Simulation summary

O dangling bond (backed by one Si) near the interface of SiO2 on Si(001) under 1.5% biaxial tension, 5.4 Å into the a-SiO2 from interface 1
functional: DFT-HSE06
remark: one site in one model; one charge is only metastable; this method missed its lab check
thermodynamic transition level ε(0/-1) relative to the Si valence band maximum: -0.18 eV
E_c − E(0/-1), Si: 1.06 eV
defect level (0/-1) above E_V of a-SiO2: 3.69 eV
(0/-1) charge transition level below the CBM of amorphous SiO2: 3.78 eV